Formula, Symmetry, System, Functional, Remark, Overall ΔE per removed atom [eV]
periodic bulk crystal of CuCl, F-43m, etch reaction CuCl(s) + Hacac(g) → Cu(acac)(g) + HCl(g), rev-vdW-DF2//r2SCAN+rVV10, only r2SCAN+rVV10 has a lab check's verdict, 2.37
SrF2 (111), -, "reaction Sr* + 2 F* + 2 iPrOH(g) → Sr vacancy + Sr(OiPr)2(g) + 2 HF(g) at a top Sr atom (originally bonded to 7 F), in-plane supercell area: 1.29 nm2", ωB97M-V//r2SCAN+rVV10, r2SCAN+rVV10 missed its lab check on which materials etch, 8.25
periodic bulk crystal of MnCl2, R-3m, etch reaction MnCl2(s) + HCOOH(g) → MnCl(HCOO)(g) + HCl(g), ωB97M-V//r2SCAN+rVV10, only r2SCAN+rVV10 has a lab check's verdict, 2.63
"fluorinated monoclinic HfO2(-111), with 18.3 F per nm²", -, "reaction Hf* + 4 F* + N2H4(g) → Hf vacancy + HfF4(N2H4)(g) at a top Hf atom (originally bonded to 6 F; already out on the surface, 6.3 Å from its lattice site), in a rebuilt form of the surface, 1.31 nm² cell", HSE06-D3(BJ)//r2SCAN+rVV10, "not checked against measurements; the surface has many rebuilt forms, and lower ones may exist; the surface is metastable, as it has a lower form", 1.43
InF3(01-12), -, "reaction In* + 3 F* + Hacnac(g) → In vacancy + InF2(acnac)(g) + HF(g) (acnac = 4-iminopent-2-en-2-olate) at a top In atom (originally bonded to 6 F), 1.17 nm² cell", ωB97M-V//r2SCAN+rVV10, r2SCAN+rVV10 missed its lab check on which materials etch, 3.89
GaF3(01-12) with one added GaF3 unit, -, "reaction Ga* + 3 F* + Ga(NMe2)3(g) → GaF2(NMe2)(g) + GaF(NMe2)2(g) at the added Ga atom (originally bonded to 6 F), 2.01 nm² cell", RPBE//r2SCAN+rVV10, r2SCAN+rVV10 missed its lab check on which materials etch, 0.36
SnF4 (001), -, "reaction Sn* + 4 F* + 4 CF3COOH(g) → Sn vacancy + Sn(CF3COO)4(g) + 4 HF(g) at a top Sn atom (originally bonded to 6 F), in-plane supercell area: 1.65 nm2", ωB97M-V//r2SCAN+rVV10, r2SCAN+rVV10 missed its lab check on which materials etch, 4.11
amorphous form of ZrF4, -, "reaction Zr* + 4 F* + 4 CH3OH(g) → Zr vacancy + Zr(OCH3)4(g) + 4 HF(g) at a top Zr atom (originally bonded to 6 F), in-plane supercell area: 1.39 nm2", rev-vdW-DF2//r2SCAN+rVV10, r2SCAN+rVV10 missed its lab check on which materials etch; one site of one small amorphous model, 4.20
bulk CuCl2, C2/m, "etch reaction CuCl2(s) + 2 H(Me2amd)(g) → Cu(Me2amd)2(g) + 2 HCl(g) (Me2amd = N,N'-dimethylacetamidinate)", RPBE//r2SCAN+rVV10, only r2SCAN+rVV10 has a lab check's verdict, 1.59
periodic bulk crystal of LaF3, P-3c1, etch reaction LaF3(s) + 2 CH3CN(g) → LaF3(CH3CN)2(g), r2SCAN+rVV10, -, 2.95
periodic bulk crystal of MgO, Fm-3m, etch reaction MgO(s) + 2 HCl(g) + NMe3(g) → MgCl2(NMe3)(g) + H2O(g), RPBE//r2SCAN+rVV10, only r2SCAN+rVV10 has a lab check's verdict, -0.39
α-AlF3(01-12) + 1 AlF3, -, "reaction Al* + 3 F* + 3 Htfac(g) → Al(tfac)3(g) + 3 HF(g) (tfac = trifluoroacetylacetonate) at the added Al atom (originally bonded to 5 F), in-plane supercell area: 1.92 nm2", HSE06-D3(BJ)//r2SCAN+rVV10, r2SCAN+rVV10 missed its lab check on which materials etch, 1.89
periodic bulk crystal of ScF3, Pm-3m, etch reaction ScF3(s) + CH3SH(g) → ScF2(SCH3)(g) + HF(g), RPBE//r2SCAN+rVV10, only r2SCAN+rVV10 has a lab check's verdict, 3.40
ZnF2 (101), -, "reaction Zn* + 2 F* + Hacac(g) → Zn vacancy + ZnF(acac)(g) + HF(g) at a top Zn atom (originally bonded to 5 F), in-plane supercell area: 1.32 nm2", rev-vdW-DF2//r2SCAN+rVV10, r2SCAN+rVV10 missed its lab check on which materials etch, 2.61